MgLa2 (P4/mmm, no. 123), (110) slab, 7.9 Å thin film by r²SCAN+SOC (remark: doubtful: it includes the strain energy of another functional's geometry) => surface energy 0.8 J/m2
Ta4NbCN4 (P3m1, no. 156), neutral vacant tantalum site (site 2 of 4), vs. pure elements, 40 atoms/cell by GGA-PBEsol => formation energy 3.9 eV
Sc6NbO12 (R-3, no. 148) by GGA-PBEsol => density of states within about 0.4 eV of the Fermi level 0.589 states/eV per atom
Y2RhSi2 (C2/m, no. 12), (010) slab, 4.2 Å thin film by PET-MAD-S 1.6 (machine-learned potential) => surface energy 1.7 J/m2
ZrS2I2, selenium incorporated on the iodine sublattice in a sheet, 1 of 12 replaced by GGA-PBEsol => ionization potential 5.9 eV
Fe4Co3 (I4/mmm) by GGA-PBEsol => formation energy 0.0 eV/atom
K3NaMo2O8 (P-3m1, no. 164), neutral vacant oxygen site (2-fold site), supercell size: 42 atoms by GGA-PBEsol (remark: doubtful) => theoretical widest gap near the Fermi level 2.543 eV
CsRbCa2H6 (Fm-3m, no. 225) by LDA => formation energy -0.5 eV/atom
ordered Hf0.75Ti0.25O2 (P-43m, no. 215), phosphorus incorporated on the oxygen sublattice (3-fold site), 1 of 16 replaced by TM (remark: doubtful: it includes the strain energy of another functional's geometry) => substitution energy 8.5 eV
half-Heusler LiZnAs, neutral native arsenic interstitial, supercell size: 48 atoms by rev-vdW-DF2 => net spin moment of the cell 0.926 μB, largest spin moment on one atom 0.140 μB
Zr2Ru3PdSi3 (Amm2), (010) surface, 21.7 Å film by r²SCAN => surface energy 2.4 J/m2
ordered PtS0.75Se1.25 (Pm, no. 6), 2D form, 1 ML by LDA (remark: doubtful) => ionization potential 5.9 eV